DFT results

K2TaNbO6 (Cm)
functional: HSE06
calculated widest gap near the Fermi level: 3.689 eV
calculated gap between filled and empty levels: 3.689 eV
experimental value: KTa0.5Nb0.5O3 (alloy): band gap = 3.6 eV

CdZn7O8 (P3m1), neutral Zn vacancy (V_Zn) (site 6 of 7), pure-element reservoirs, 64-atom supercell
functional: MS0
remark: doubtful: it includes the strain energy of another functional's geometry
formation energy: 5.3 eV

NaLiZnO2 (C2/m)
functional: PBEsol
shear modulus (Hill average): 28.73 GPa
Young's modulus (Hill average): 75.96 GPa
Poisson's ratio (Hill average): 0.322
longitudinal speed of sound in a polycrystal: 5.466 km/s
transverse speed of sound in a polycrystal: 2.800 km/s

Rh3Zn (I4/mmm), neutral Zn vacancy (V_Zn), 32-atom supercell
functional: r²SCAN+D3(BJ)-ATM
density of states within about 0.4 eV of the Fermi level: 0.888 states/eV per atom